First-principles data

the reaction CH3CH* → CH2CH* + H* on Mo(111) by harmonic transition-state theory on r²SCAN+rVV10//rev-vdW-DF2 (remark: the same calculation in rev-vdW-DF2 missed its lab check on barriers) → 200 °C forward rate constant, log10(k/s⁻¹) 11.2, 300 °C forward rate constant, log10(k/s⁻¹) 11.3, 400 °C forward rate constant, log10(k/s⁻¹) 11.4, log10 of the reverse rate coefficient in s⁻¹ per surface site at 300 °C, for unit coverages of the reacting species 6.3
amorphous InGaZnO4 (cooled at 270 K/ps), O atom (bonded to 1 Ga and 2 Zn; 3.28 Å from the defect) at an O vacancy holding one H (charge +1; as H on metal; the missing O was bonded to 1 In and 3 Zn; nearest metals Zn at 1.9 Å, Zn at 1.9 Å, Zn at 2.3 Å, In at 2.4 Å and Ga at 3.6 Å) by r²SCAN (remark: not checked against measurements; a learned potential made the glass; without the cell's charged background, about 0.2 eV higher per unit of positive charge; with the core hole its sign may differ) → initial-state oxygen 1s core-electron binding energy minus its mean value in the film without defects -0.04 eV, O 1s binding energy shift in the initial-state approximation, relative to the same atom without the defect 0.09 eV
clean Si(001)-2×1 with +1.5% in-plane biaxial strain, reaction Ga (adatom) + Si (top layer) → Ga (top layer) + Si (adatom) (an adatom's exchange into the top layer), 2.44 nm² cell by rev-vdW-DF2//r²SCAN+rVV10 (remark: not checked against measurements; a bare dimer is flat rather than buckled in some state; its electronic state is in doubt; on this stretched face a flat dimer may be lower) → ΔE‡ 1.32 eV, Ea,rev 0.78 eV, energetic span of the reaction path (largest rise from any state to a later one) 1.35 eV
SiO2 (space group No. 152), α-quartz structure, in biaxial tension in (10-10), equal strains in the plane, free along its normal by r²SCAN (remark: past the peak, where the crystal may have given way) → strain along the plane normal under 23% biaxial strain -10.4 %
one Zn atom on free-standing monolayer 1H-WS2 with O in place of one S of the upper face, where it lands from above, in a periodic sheet of 81 atoms by r²SCAN+rVV10 → HOMO energy relative to the vacuum level on the atom's side -5.65 eV, energy of the lowest unoccupied state referenced to the atom-side vacuum level -4.10 eV
bare Cu(111) slab, reaction Hf(MeCp)2Me(OMe) → Hf(MeCp)2(OMe)* + Me* (Hf(MeCp)2Me(OMe) = methoxo(methyl)bis(methylcyclopentadienyl)hafnium) at a full inhibitor layer of acetic acid (bound by AcOH → C2H3O2* + ½ H2; 6.7 per nm²), 1.48 nm² cell by optB88-vdW//r²SCAN+rVV10 (remark: not checked against measurements; a product has no bond to the surface, and might desorb; the inhibitors move aside, over an unknown barrier) → E(adsorbed products) − E(separated reactants) 0.85 eV
gas-phase reaction Al(C2H5)F2 → AlF2 + C2H5 by a collision-limit estimate on r²SCAN-D4//PBE0-D3(BJ) with Lindemann falloff (remark: not checked against measurements) → upper bound on the rate constant as log10(k/s⁻¹), 300 °C, 100 Pa N2 -8.4
amorphous Al2O3 surface with an OH density of 7.2 nm⁻², reaction O-[C5H15N2Si]* + MoO2Cl2 → O-MoOCl2(O[C5H15N2Si])* at a full inhibitor layer of tris(dimethylamino)(methyl)silane (bound by SiMe(NMe2)3 + H* → SiC5H15N2* + C2H7N; 1.8 per nm²), 1.11 nm² cell, gas at 10 Pa by transition-state theory on r²SCAN+rVV10 (remark: not checked against measurements; one patch of a glass that a learned potential made; other bonds change too; the slab has a lower form; with estimated vibrations) → log10 of the prefactor of the reaction from the adsorbed state in s⁻¹ at 400 °C 13.2, log k (base 10, k in s⁻¹) for the surface reaction from the adsorbed state at 400 °C 3.1
an isolated pair of neutral Pd and Hg atoms, lowest electronic state found, classical scattering by the repulsive part of the potential, by centre-of-mass energy by scalar-relativistic LDA (remark: not checked against measurements) → MTCS at 100 eV 5.58 Å², MTCS at 300 eV 3.66 Å², MTCS at 1000 eV 2.11 Å², MTCS at 3000 eV 1.19 Å²
the C11b MoSi2(110) / 7 atomic planes of N-terminated rock-salt TaN(111) / C11b MoSi2(110) junction, listed from the bottom up, matched at 3:7:3 surface cells, strained by up to 3.3%, each crystal's close-packed rows turned from the last one's by 19° then 19° by r²SCAN (remark: an idealized interface) → net Bader charge per unit area of the lower MoSi2 6.1 e/nm², total Bader net charge of the TaN divided by cross-sectional area -12.2 e/nm², net Bader charge per unit area on the top MoSi2 6.1 e/nm²
magnesium oxide (MgO) (space group No. 225), Y-for-Mg substitution, charge +1, no free-carrier scattering, 1e20 defects/cm³ by HSE06 (partly with r²SCAN force constants) + T-matrix and Boltzmann transport (remark: the same calculation in r2SCAN missed its lab check on dopants that give free carriers) → κL (300 K, defect mass perturbation only) 45.5 W/(m·K)
the gas-phase reaction LaCl3(py) → LaCl3 + pyridine, py: pyridine by a collision-limit estimate on r²SCAN-D4//PBE0-D3(BJ) (remark: not checked against measurements) → log10 k∞ (s⁻¹), upper bound, 200 °C 4.3, log10 k∞ (s⁻¹), upper bound, 300 °C 6.8, log10 k∞ (s⁻¹), upper bound, 400 °C 8.5
bare rutile TiO2(110), surface Ti atom (bonded to 5 O, and to N of the adsorbate; 0.9 Å below the adsorbate-free surface's top heavy atom) beside the adsorbed product of the step SiMe3(NMe2) → SiMe3* + NMe2*, coverage 0.87 per nm² by PBEsol ΔSCF on r²SCAN+rVV10 geometries (remark: its lab check passed, but had no case like this; its calibration, in a metal, may not carry over; the product may have lower forms; less sure for a transition metal in a compound) → Ti 2p3/2 BE (vs. E_vac of the adsorbate-free surface, one-point calibration to experiment) 462.81 eV
beta-Si3N4 (space group No. 176), N vacancy defect, on the N site with 3 Si neighbours at a mean 1.74 Å, net spin 0 μB at charge -1 and 1 μB at charge -2, in a metastable form at charge -2 by DD-r²SCAN (remark: such values missed their lab check) → vertical emission energy for radiative capture of an electron by the defect in charge state -1 0.50 eV, Franck-Condon photoionization energy for electron release from charge -2 2.28 eV, vertical emission energy for radiative hole capture at charge state -2 4.67 eV, vertical photoionization energy for hole emission from charge state -1 6.45 eV
c-[CCH2CH2CHCCH2CH2CH]* + O* → c-[CCH2CH2CHCCHCH2CH]* + OH* on Ir(111) by rev-vdW-DF2 (remark: this method missed its lab check) → transition-state energy relative to the separately adsorbed reactants 1.19 eV
AlN (space group P63mc), wurtzite structure, in biaxial tension in (11-20), equal strains in the plane, free along its normal by r²SCAN → biaxial elastic modulus M at small strain 432 GPa